Task: estimate the r2SCAN result for BaIr2Si2 in P21/c.
Answer: cell volume per atom 20.6 Å³ per atom